1. Nb3Mo13 (space group Pm-3m): HSE (remark: doubtful) N(E) within ~0.4 eV of EF 0.359 states/eV per atom
2. YAu8Al2(110) surface (space group C2/m), 4.0 Å film: SG4 work function φ 4.5 eV
3. Zr4N4At3I (space group Fmm2): HSE06+D3 calculated electronic band gap 1.7 eV
4. Fe5Ir4 (space group I4/mmm): MACE-MPA-0 (machine-learned potential) bulk modulus K 196 GPa